Calculated properties

r²SCAN predicts that an O atom (bonded to 3 In and 1 Zn; 3.81 Å from the defect) at interstitial H (charge +1; as a hydroxyl; nearest metals Zn at 2.4 Å, In at 2.6 Å, In at 2.8 Å, In at 2.8 Å and In at 3.4 Å) in indium zinc oxide (amorphous, 2 In per 1 Zn) (remark: not checked against measurements; a learned potential made the glass; includes a lasting rearrangement of the glass; without the cell's charged background, about 0.2 eV higher per unit of positive charge; with the core hole its sign may differ) has an initial-state O 1s core-level binding energy shift relative to the O average in the defect-free film of -0.08 eV and an initial-state oxygen 1s core-electron binding energy minus that of the same atom without the defect of 0.04 eV. r²SCAN predicts that an O atom (bonded to 3 Ga; 2.80 Å from the defect) at interstitial H (charge -1; as H on metal; nearest metals Ga at 1.5 Å, Zn at 2.0 Å, Ga at 3.0 Å, Ga at 3.3 Å and Ga at 3.3 Å) in gallium zinc oxide (amorphous, 5 Ga per 1 Zn) (remark: not checked against measurements; a learned potential made the glass; usually not the lowest form at this charge; includes a lasting rearrangement of the glass; without the cell's charged background, about 0.2 eV higher per unit of positive charge; with the core hole its sign may differ) has an initial-state O 1s core-level binding energy shift relative to the O average in the defect-free film of -0.22 eV and an initial-state oxygen 1s core-electron binding energy minus that of the same atom without the defect of 0.13 eV. r²SCAN gives an O atom (bonded to 2 In and 2 Zn; 3.78 Å from the defect) at interstitial H (charge -1; as a hydroxyl; nearest metals Zn at 2.5 Å, Zn at 2.5 Å, Zn at 2.7 Å, Ga at 2.8 Å and In at 3.1 Å) in amorphous indium gallium zinc oxide with an atomic ratio of In:Ga:Zn = 1:1:2 (remark: not checked against measurements; a learned potential made the glass; it may ionize in a larger cell; metals trap two of the electrons, and in HSE06 such forms are almost never as stable as charge +1; includes a lasting rearrangement of the glass; without the cell's charged background, about 0.2 eV higher per unit of positive charge; with the core hole its sign may differ) an initial-state O 1s core-level binding energy shift relative to the O average in the defect-free film of -0.15 eV and an initial-state oxygen 1s core-electron binding energy minus that of the same atom without the defect of -0.19 eV. r²SCAN gives an O atom (bonded to 2 In and 1 Zn; 3.92 Å from the defect) at interstitial H (charge +1; as a hydroxyl; nearest metals Zn at 2.4 Å, Zn at 2.4 Å, In at 2.5 Å, In at 2.6 Å and Ga at 2.7 Å) in amorphous In-Ga-Zn oxide (In:Ga:Zn = 2:1:2) (remark: not checked against measurements; a learned potential made the glass; without the cell's charged background, about 0.2 eV higher per unit of positive charge; with the core hole its sign may differ) an initial-state O 1s core-level binding energy shift relative to the O average in the defect-free film of -0.52 eV and an initial-state oxygen 1s core-electron binding energy minus that of the same atom without the defect of 0.20 eV. r²SCAN predicts that an O atom (bonded to 3 Ga and 1 Zn; 3.26 Å from the defect) at an O vacancy (charge +2; the missing O was bonded to 1 In, 1 Ga and 1 Zn; nearest metals Zn at 1.7 Å, Ga at 1.9 Å, In at 2.3 Å, Ga at 3.5 Å and Ga at 3.8 Å) in amorphous indium gallium zinc oxide with an atomic ratio of In:Ga:Zn = 2:3:1 (remark: not checked against measurements; a learned potential made the glass; without the cell's charged background, about 0.2 eV higher per unit of positive charge; with the core hole its sign may differ) has an initial-state O 1s core-level binding energy shift relative to the O average in the defect-free film of 0.43 eV and an initial-state oxygen 1s core-electron binding energy minus that of the same atom without the defect of -0.26 eV. r²SCAN predicts that an O atom (bonded to 1 In, 1 Ga and 1 Zn; 3.27 Å from the defect) at an O vacancy holding one H (charge -1; as H on metal; the missing O was bonded to 1 In, 1 Ga and 2 Zn; nearest metals Ga at 1.7 Å, Zn at 1.9 Å, Zn at 1.9 Å, In at 2.6 Å and Ga at 3.2 Å) in amorphous indium gallium zinc oxide with an atomic ratio of In:Ga:Zn = 4:2:3 (remark: not checked against measurements; a learned potential made the glass; metals trap two of the electrons, and in HSE06 such forms are almost never as stable as charge +1; without the cell's charged background, about 0.2 eV higher per unit of positive charge; with the core hole its sign may differ) has an initial-state O 1s core-level binding energy shift relative to the O average in the defect-free film of -0.08 eV and an initial-state oxygen 1s core-electron binding energy minus that of the same atom without the defect of -0.12 eV. r²SCAN gives an O atom (bonded to 1 Ga and 2 Zn; 3.42 Å from the defect) at an O vacancy (charge +2; the missing O was bonded to 2 Ga and 1 Zn; nearest metals Zn at 1.9 Å, Ga at 2.5 Å, Ga at 2.8 Å, Ga at 2.8 Å and Ga at 3.2 Å) in gallium zinc oxide (amorphous, 2 Ga per 1 Zn) (remark: not checked against measurements; a learned potential made the glass; without the cell's charged background, about 0.2 eV higher per unit of positive charge; with the core hole its sign may differ) an initial-state O 1s core-level binding energy shift relative to the O average in the defect-free film of -0.34 eV and an initial-state oxygen 1s core-electron binding energy minus that of the same atom without the defect of 0.00 eV. r²SCAN predicts that an O atom (bonded to 4 Zn; 3.01 Å from the defect) at interstitial H (charge -1; as H on metal; nearest metals Zn at 1.6 Å, Zn at 1.7 Å, Zn at 2.9 Å, Zn at 3.2 Å and Zn at 3.2 Å) in indium zinc oxide (amorphous, 1 In per 5 Zn) (remark: not checked against measurements; a learned potential made the glass; usually not the lowest form at this charge; includes a lasting rearrangement of the glass; without the cell's charged background, about 0.2 eV higher per unit of positive charge; with the core hole its sign may differ) has an initial-state O 1s core-level binding energy shift relative to the O average in the defect-free film of 0.01 eV and an initial-state oxygen 1s core-electron binding energy minus that of the same atom without the defect of 0.18 eV. r²SCAN gives an O atom (bonded to 3 In and 1 Zn; 3.31 Å from the defect) at an O vacancy (charge 0; the missing O was bonded to 3 In and 1 Zn; nearest metals In at 1.7 Å, Zn at 1.9 Å, In at 2.5 Å, In at 2.6 Å and In at 3.2 Å) in amorphous indium gallium zinc oxide with an atomic ratio of In:Ga:Zn = 2:1:3 (remark: not checked against measurements; a learned potential made the glass; includes a lasting rearrangement of the glass; with the core hole its sign may differ) an initial-state O 1s core-level binding energy shift relative to the O average in the defect-free film of -0.47 eV and an initial-state oxygen 1s core-electron binding energy minus that of the same atom without the defect of 0.01 eV. r²SCAN gives an O atom (bonded to 2 In and 1 Ga; 3.40 Å from the defect) at an O vacancy (charge 0; the missing O was bonded to 2 In and 1 Ga; nearest metals In at 1.6 Å, Ga at 1.6 Å, In at 2.3 Å, In at 3.2 Å and Ga at 3.5 Å) in indium gallium oxide (amorphous, 3 In per 1 Ga) (remark: not checked against measurements; a learned potential made the glass; with the core hole its sign may differ) an initial-state O 1s core-level binding energy shift relative to the O average in the defect-free film of 0.13 eV and an initial-state oxygen 1s core-electron binding energy minus that of the same atom without the defect of 0.07 eV. r²SCAN gives an O atom (bonded to 1 Ga and 2 Zn; 3.50 Å from the defect) at an O vacancy holding one H (charge -1; as H on metal; the missing O was bonded to 1 Ga and 3 Zn; nearest metals Zn at 1.7 Å, Ga at 1.9 Å, Zn at 1.9 Å, Zn at 2.0 Å and Zn at 3.5 Å) in gallium zinc oxide (amorphous, 1 Ga per 2 Zn) (remark: not checked against measurements; a learned potential made the glass; it may ionize in a larger cell; metals trap two of the electrons, and in HSE06 such forms are almost never as stable as charge +1; without the cell's charged background, about 0.2 eV higher per unit of positive charge; with the core hole its sign may differ) an initial-state O 1s core-level binding energy shift relative to the O average in the defect-free film of -0.43 eV and an initial-state oxygen 1s core-electron binding energy minus that of the same atom without the defect of -0.03 eV. r²SCAN predicts that an O atom (bonded to 2 In and 2 Ga; 2.88 Å from the defect) at an O vacancy holding two H (charge 0; as two H on metals; the missing O was bonded to 2 Ga; nearest metals Ga at 1.7 Å, Ga at 1.9 Å, Ga at 2.6 Å, In at 3.4 Å and In at 3.5 Å) in amorphous In-Ga oxide (In:Ga = 1:2) (remark: not checked against measurements; a learned potential made the glass; includes a lasting rearrangement of the glass; with the core hole its sign may differ) has an initial-state O 1s core-level binding energy shift relative to the O average in the defect-free film of 0.65 eV and an initial-state oxygen 1s core-electron binding energy minus that of the same atom without the defect of 0.01 eV. r²SCAN gives an O atom (bonded to 2 In and 2 Ga; 3.85 Å from the defect) at an O vacancy holding two H (charge 0; as two H on metals; the missing O was bonded to 3 In and 1 Ga; nearest metals In at 2.1 Å, Ga at 2.2 Å, In at 2.4 Å, In at 2.4 Å and Ga at 3.7 Å) in amorphous indium gallium zinc oxide with an atomic ratio of In:Ga:Zn = 3:2:1 (remark: not checked against measurements; a learned potential made the glass; with the core hole its sign may differ) an initial-state O 1s core-level binding energy shift relative to the O average in the defect-free film of 0.26 eV and an initial-state oxygen 1s core-electron binding energy minus that of the same atom without the defect of 0.14 eV. r²SCAN predicts that an O atom (bonded to 1 Ga and 2 Zn; to 2 Ga and 2 Zn without the defect; 2.74 Å from the defect) at an O vacancy holding one H (charge -1; as H on metal; the missing O was bonded to 1 In, 2 Ga and 1 Zn; nearest metals Ga at 1.6 Å, Ga at 1.6 Å, Zn at 2.1 Å, In at 2.1 Å and In at 3.7 Å) in amorphous indium gallium zinc oxide with an atomic ratio of In:Ga:Zn = 2:1:1 (remark: not checked against measurements; a learned potential made the glass; it may ionize in a larger cell; metals trap two of the electrons, and in HSE06 such forms are almost never as stable as charge +1; without the cell's charged background, about 0.2 eV higher per unit of positive charge; with the core hole its sign may differ) has an initial-state O 1s core-level binding energy shift relative to the O average in the defect-free film of -0.05 eV and an initial-state oxygen 1s core-electron binding energy minus that of the same atom without the defect of -0.36 eV. r²SCAN gives an O atom (bonded to 1 Ga and 3 Zn; 3.09 Å from the defect) at an O vacancy holding one H (charge +1; as H on metal; the missing O was bonded to 1 Ga and 2 Zn; nearest metals Zn at 1.6 Å, Zn at 1.9 Å, Ga at 2.8 Å, Ga at 3.2 Å and Ga at 3.4 Å) in gallium zinc oxide (amorphous, 1 Ga per 1 Zn) (remark: not checked against measurements; a learned potential made the glass; includes a lasting rearrangement of the glass; without the cell's charged background, about 0.2 eV higher per unit of positive charge; with the core hole its sign may differ) an initial-state O 1s core-level binding energy shift relative to the O average in the defect-free film of 0.50 eV and an initial-state oxygen 1s core-electron binding energy minus that of the same atom without the defect of 0.02 eV. r²SCAN predicts that an O atom (bonded to 1 Ga and 3 Zn; 3.27 Å from the defect) at an O vacancy (charge 0; the missing O was bonded to 1 Ga and 2 Zn; nearest metals Zn at 1.3 Å, Ga at 1.6 Å, Ga at 2.8 Å, Zn at 2.9 Å and Zn at 3.4 Å) in amorphous In-Ga-Zn oxide (In:Ga:Zn = 1:3:6) (remark: not checked against measurements; a learned potential made the glass; with the core hole its sign may differ) has an initial-state O 1s core-level binding energy shift relative to the O average in the defect-free film of -0.56 eV and an initial-state oxygen 1s core-electron binding energy minus that of the same atom without the defect of -0.29 eV. r²SCAN predicts that an O atom (bonded to 1 In, 1 Ga and 2 Zn; 2.91 Å from the defect) at an O vacancy (charge +2; the missing O was bonded to 2 In, 1 Ga and 1 Zn; nearest metals In at 2.0 Å, Ga at 2.1 Å, In at 2.6 Å, Zn at 2.8 Å and Zn at 3.2 Å) in amorphous indium gallium zinc oxide with an atomic ratio of In:Ga:Zn = 3:1:2 (remark: not checked against measurements; a learned potential made the glass; includes a lasting rearrangement of the glass; without the cell's charged background, about 0.2 eV higher per unit of positive charge; with the core hole its sign may differ) has an initial-state O 1s core-level binding energy shift relative to the O average in the defect-free film of 0.55 eV and an initial-state oxygen 1s core-electron binding energy minus that of the same atom without the defect of 0.33 eV. r²SCAN predicts that an O atom (bonded to 1 Ga and 3 Zn; 3.14 Å from the defect) at interstitial H (charge -1; as a hydroxyl; nearest metals Ga at 2.4 Å, Zn at 2.4 Å, Zn at 2.8 Å, Zn at 3.0 Å and Zn at 3.1 Å) in gallium zinc oxide (amorphous, 1 Ga per 5 Zn) (remark: not checked against measurements; a learned potential made the glass; metals trap two of the electrons, and in HSE06 such forms are almost never as stable as charge +1; includes a lasting rearrangement of the glass; without the cell's charged background, about 0.2 eV higher per unit of positive charge; with the core hole its sign may differ) has an initial-state O 1s core-level binding energy shift relative to the O average in the defect-free film of 0.51 eV and an initial-state oxygen 1s core-electron binding energy minus that of the same atom without the defect of -0.05 eV. r²SCAN gives an O atom (bonded to 1 In and 3 Zn; 3.06 Å from the defect) at an O vacancy (charge +2; the missing O was bonded to 2 In and 2 Zn; nearest metals In at 2.4 Å, Zn at 2.5 Å, Zn at 2.7 Å, In at 2.8 Å and Zn at 2.9 Å) in amorphous In-Zn oxide (In:Zn = 1:2) (remark: not checked against measurements; a learned potential made the glass; includes a lasting rearrangement of the glass; without the cell's charged background, about 0.2 eV higher per unit of positive charge; with the core hole its sign may differ) an initial-state O 1s core-level binding energy shift relative to the O average in the defect-free film of 0.31 eV and an initial-state oxygen 1s core-electron binding energy minus that of the same atom without the defect of 0.14 eV. r²SCAN gives an O atom (bonded to 1 In, 1 Ga and 2 Zn; to 1 Ga and 2 Zn without the defect; 3.33 Å from the defect) at interstitial H (charge -1; as a hydroxyl; nearest metals Zn at 2.4 Å, Ga at 2.6 Å, Zn at 2.6 Å, Ga at 2.7 Å and Zn at 2.8 Å) in amorphous indium gallium zinc oxide with an atomic ratio of In:Ga:Zn = 1:1:4 (remark: not checked against measurements; a learned potential made the glass; the structure isn't a minimum in HSE06; it may ionize in a larger cell; metals trap two of the electrons, and in HSE06 such forms are almost never as stable as charge +1; includes a lasting rearrangement of the glass; without the cell's charged background, about 0.2 eV higher per unit of positive charge; with the core hole its sign may differ) an initial-state O 1s core-level binding energy shift relative to the O average in the defect-free film of -0.36 eV and an initial-state oxygen 1s core-electron binding energy minus that of the same atom without the defect of 0.12 eV. r²SCAN predicts that an O atom (bonded to 3 In and 1 Ga; 3.85 Å from the defect) at an O vacancy holding two H (charge 0; as two H on metals; the missing O was bonded to 2 In and 2 Ga; nearest metals Ga at 2.2 Å, Ga at 2.2 Å, In at 2.3 Å, In at 2.8 Å and In at 3.4 Å) in indium gallium oxide (amorphous, 1 In per 1 Ga) (remark: not checked against measurements; a learned potential made the glass; with the core hole its sign may differ) has an initial-state O 1s core-level binding energy shift relative to the O average in the defect-free film of -0.10 eV and an initial-state oxygen 1s core-electron binding energy minus that of the same atom without the defect of 0.02 eV. r²SCAN gives an O atom (bonded to 2 In and 1 Ga; 2.57 Å from the defect) at an O vacancy (charge 0; the missing O was bonded to 1 In and 2 Ga; nearest metals In at 1.2 Å, Ga at 1.6 Å, Ga at 3.2 Å, Ga at 3.3 Å and Ga at 3.4 Å) in amorphous indium gallium zinc oxide with an atomic ratio of In:Ga:Zn = 1:4:1 (remark: not checked against measurements; a learned potential made the glass; includes a lasting rearrangement of the glass; with the core hole its sign may differ) an initial-state O 1s core-level binding energy shift relative to the O average in the defect-free film of -0.20 eV and an initial-state oxygen 1s core-electron binding energy minus that of the same atom without the defect of -0.15 eV. r²SCAN predicts that an O atom (bonded to 2 In; to 3 In without the defect; 3.02 Å from the defect) at interstitial H (charge -1; as a hydroxyl; nearest metals Ga at 2.5 Å, In at 2.5 Å, In at 2.9 Å, In at 2.9 Å and Ga at 2.9 Å) in amorphous In-Ga oxide (In:Ga = 2:1) (remark: not checked against measurements; a learned potential made the glass; metals trap two of the electrons, and in HSE06 such forms are almost never as stable as charge +1; includes a lasting rearrangement of the glass; without the cell's charged background, about 0.2 eV higher per unit of positive charge; with the core hole its sign may differ) has an initial-state O 1s core-level binding energy shift relative to the O average in the defect-free film of -0.33 eV and an initial-state oxygen 1s core-electron binding energy minus that of the same atom without the defect of 0.04 eV. r²SCAN gives an O atom (bonded to 2 In and 1 Zn; 2.27 Å from the defect) at interstitial H (charge -1; as a hydroxyl; nearest metals Zn at 2.6 Å, In at 2.6 Å, In at 2.7 Å, In at 2.8 Å and In at 2.8 Å) in indium zinc oxide (amorphous, 5 In per 1 Zn) (remark: not checked against measurements; a learned potential made the glass; it may ionize in a larger cell; metals trap two of the electrons, and in HSE06 such forms are almost never as stable as charge +1; includes a lasting rearrangement of the glass; without the cell's charged background, about 0.2 eV higher per unit of positive charge; with the core hole its sign may differ) an initial-state O 1s core-level binding energy shift relative to the O average in the defect-free film of -0.11 eV and an initial-state oxygen 1s core-electron binding energy minus that of the same atom without the defect of 0.36 eV.